Calculated properties

PBE+D3(BJ) run on Zr2HfSnTe8 [P2/m, No. 10] finished: volume per atom = 29.8 Å³/atom
PBE+D3(BJ) run on NbWS3Te [P3m1, No. 156], point defect P_S (site 2 of 3), 1 of 12 replaced finished: a = 3.255 Å, c-axis length = 12.65 Å, average nearest-neighbor distance at the 3-coordinate dopant site = 2.421 Å, per-atom volume change ΔV/V0 = 0.990 %
r2SCAN run on Cd3MgZn2O6 [P31m], (10-10) surface, 10.1 Å film finished: conduction band minimum below the vacuum level = 4.62 eV
PBE run on L12 PtFe3, (111) slab, 8.6 Å thick film finished: surface formation energy = 1.90 J m⁻²
r2SCAN run on Ga4Al2PN5 [C2, No. 5] finished: volume per atom = 12.4 Å³/atom
vdW-DF-C09 run on MgPbCSe [R3m], (11-20) surface, 3.9 Å film finished: conduction band minimum below the vacuum level = 4.42 eV
HSE06 run on HfZr2Si3N8 [P1, No. 1] finished: calculated band-gap energy = 3.78 eV
PET-OMat-S (machine-learned potential) run on ordered Cd0.5Zn0.5Sb2 [F222, No. 22] finished: volume per atom = 30.7 Å³/atom
LDA run on InPS4 [C2, No. 5], point defect As_S (site 1 of 2), doped with 12.5% arsenic and biaxially strained by +0.75% in the (100) plane finished: net spin magnetic moment per cell = 1 μ_B, largest on-site spin moment = 0.738 μ_B
LDA run on ordered Ga0.6Al0.4P [Cm, No. 8] finished: calculated band-gap energy = 1.42 eV
PBE+D3(BJ) run on BiSbSe2Te [C2/m, No. 12] finished: mean interlayer distance = 9.606 Å
r2SCAN run on MgAl2 [Cmcm], (100) surface, 4.2 Å film (remark: doubtful: it includes the strain energy of another functional's geometry) finished: surface formation energy = 0.94 J m⁻²
PBEsol run on Zn2SSe [I-42m], P substituting for S (site 2 of 2), 25% P finished: a = 5.426 Å, c-axis length = 22.52 Å, average nearest-neighbor distance at the 4-coordinate dopant site = 2.312 Å, per-atom volume change ΔV/V0 = 0.086 %
PBE run on θ-Al2Cu [I4/mcm], (101) surface, 9.5 Å film finished: surface formation energy = 1.13 J m⁻²
LDA run on ordered Sn0.5Si0.5O2 [Cmmm, No. 65], (010) slab, 12.9 Å thick film finished: valence band maximum below the vacuum level = 7.60 eV
LDA run on SrCdF4 [R-3m, No. 166], (11-20) slab, 4.0 Å thick film finished: valence band maximum below the vacuum level = 7.23 eV